Simulation summary

## ThCr2Si2-type BaPd<sub>2</sub>As<sub>2</sub>, at 3 GPa
PET-OMAD-S (machine-learned potential) results
lowest optical phonon at the zone centre (negative if imaginary): 17.62 cm⁻¹

## monoclinic AlGa<sub>3</sub>Te<sub>3</sub>Se in Cm, +0.5% biaxial strain in the (001) plane
HSE06+D3 results
longest distance from Ga to its first shell of neighbours: 2.652 Å
strain normal to the (001) plane: -0.367 %

## tetragonal Sr<sub>2</sub>Ca<sub>2</sub>Sb<sub>2</sub>Se in I4/mmm
SevenNet-0 (machine-learned potential) results
remark: without LO-TO splitting
highest zone-center phonon: 329 cm⁻¹

## Y2ScIrIn3Sn2 in Amm2
HSE06 results
density of states within about 0.2 eV of the Fermi level: 0.222 states/eV per atom